Calculated properties

Within HSE06, a Ti-on-Hf substitution in ferroelectric orthorhombic HfO₂ (charge +2, spin 1, about C1 symmetry, nucleus: O with 3 Hf at 2.02 to 2.22 Å, 2.66 Å from the atom with the most spin) (remark: a lower, rearranged state exists; the electron may be partly the host's own) is found to have a principal ¹⁷O hyperfine value (smallest in size) of 0.55 MHz, a principal ¹⁷O hyperfine value (middle in size) of -0.91 MHz, a principal ¹⁷O hyperfine value (largest in size) of -14.2 MHz and a core-polarization part of the isotropic ¹⁷O hyperfine coupling of 4.34 MHz.